formula  case  method  remark  ΔBE(F 1s) vs. F bonded to W in WF6(g) (adsorbate-free surface work function Φ added) [eV]
bare Al(111)  F atom (bonded to W; F-W 1.87 Å) of intact adsorbed WF6, coverage 0.91 per nm²  RPBE ΔSCF on r2SCAN+rVV10 geometries  not checked against measurements; partly dissociated, with a bond stretched by over 18%; at best metastable, as a reacted form is lower  -5.07